First-principles data

Cu(P(CH3)3)Cp adsorbed on Al-terminated θ-CuAl2(001) precovered with 15.9 Al per nm², simulation cell of 1.83 nm² in the surface plane by rev-vdW-DF2 → closest Cu(ads)–Al(surf) contact 2.39 Å, closest C(ads)–Al(surf) contact 2.23 Å, d(Cu–P) in the adsorbate 2.32 Å, longest intra-adsorbate C-P bond length 1.84 Å, r_max(C–C), adsorbate-internal bonds 1.46 Å, d(Cu–C) in the adsorbate 2.24 Å